{"compound": "amorphous-phase Ti36W54N10", "system": "generated by melt quenching", "method": "PBEsol", "remark": "its elements have begun to separate, so it may depend on the cell's size; a learned potential made the glass", "typical distance from N to the nearest N [Å]": 3.01, "typical distance from N to the nearest Ti [Å]": 2.00, "typical distance from N to the nearest W [Å]": 2.11, "typical distance from Ti to the nearest Ti [Å]": 2.73, "typical distance from Ti to the nearest W [Å]": 2.66, "typical distance from W to the nearest W [Å]": 2.58}
{"compound": "TiSi2 (titanium disilicide)", "space_group": "Fddd, orthorhombic", "system": "randomly located nitrogen interstitial defects (N_i), 11.9 defects per 100 lattice sites", "method": "PBEsol", "remark": "a cell changed shape, which a film might not allow", "typical distance from N to the nearest N [Å]": 2.85, "typical distance from N to the nearest Ti [Å]": 2.00, "typical distance from N to the nearest Si [Å]": 1.75, "typical distance from Ti to the nearest Ti [Å]": 3.17, "typical distance from Ti to the nearest Si [Å]": 2.52, "typical distance from Si to the nearest Si [Å]": 2.49}
{"compound": "Ru (ruthenium)", "space_group": "P6_3/mmc, hexagonal", "system": "randomly located nitrogen interstitial defects (N_i), 3.1 defects per 100 lattice sites", "method": "PBEsol", "typical distance from N to the nearest N [Å]": 5.06, "typical distance from N to the nearest Ru [Å]": 1.99, "typical distance from Ru to the nearest Ru [Å]": 2.60}
{"compound": "ZrN (zirconium nitride)", "space_group": "Fm-3m, cubic", "system": "randomly located nitrogen vacancy defects (V_N), 5.8 defects per 100 lattice sites, i.e. 12% of the N sublattice", "method": "PBEsol", "typical distance from N to the nearest N [Å]": 3.20, "typical distance from N to the nearest Zr [Å]": 2.25, "typical distance from Zr to the nearest Zr [Å]": 3.15}
{"compound": "amorphous Ti72Si18N10", "system": "melt-quenched", "method": "PBEsol", "remark": "a learned potential made the glass", "typical distance from N to the nearest N [Å]": 3.46, "typical distance from N to the nearest Si [Å]": 3.26, "typical distance from N to the nearest Ti [Å]": 2.02, "typical distance from Si to the nearest Si [Å]": 3.51, "typical distance from Si to the nearest Ti [Å]": 2.52, "typical distance from Ti to the nearest Ti [Å]": 2.66}
{"compound": "WSi2 (tungsten disilicide)", "space_group": "I4/mmm, tetragonal", "system": "randomly located nitrogen interstitial defects (N_i), 12.2 defects per 100 lattice sites", "method": "PBEsol", "remark": "a cell changed shape, which a film might not allow", "typical distance from N to the nearest N [Å]": 2.76, "typical distance from N to the nearest W [Å]": 2.07, "typical distance from N to the nearest Si [Å]": 1.78, "typical distance from W to the nearest W [Å]": 3.10, "typical distance from W to the nearest Si [Å]": 2.52, "typical distance from Si to the nearest Si [Å]": 2.56}
{"compound": "W2N (ditungsten nitride)", "space_group": "I4_1/amd, tetragonal", "system": "randomly located tungsten vacancy defects (V_W), 6.2 defects per 100 lattice sites, i.e. 9% of the W sublattice", "method": "PBEsol", "typical distance from N to the nearest N [Å]": 2.81, "typical distance from N to the nearest W [Å]": 2.07, "typical distance from W to the nearest W [Å]": 2.70}
{"compound": "amorphous-phase Cu80N20", "system": "generated by melt quenching", "method": "PBEsol", "remark": "some light atoms bonded to each other; partly a metal with trapped N2 molecules; its elements have begun to separate, so it may depend on the cell's size; not fully relaxed; a learned potential made the glass", "typical distance from N to the nearest N [Å]": 2.03, "typical distance from N to the nearest Cu [Å]": 1.89, "typical distance from Cu to the nearest Cu [Å]": 2.41}